crystal; symmetry; theory; modulus of elasticity in shear [GPa]; elastic modulus (E) [GPa]; transverse contraction ratio; ρ [g/cc]; bulk modulus under hydrostatic loading [GPa]; universal anisotropy index A^U
AsOF3; No. 1; r2SCAN+rVV10; 11.5; 29.1; 0.27; 3.87; 15.4; 4.7
MnFeCo4Ga2; No. 166; r²SCAN; 98.5; 252; 0.28; 8.82; 188; 1.7